rev-vdW-DF2 run on Al(C2H5)3 on EtCp-covered Al/Ni-terminated NiAl(110) (3.0 EtCp per nm²), 1.64 nm² cell (remark: it may split as it lands) finished: d_max(Al-C) within the adsorbate = 2.01 Å, length of the longest C-C bond within the adsorbed species = 1.54 Å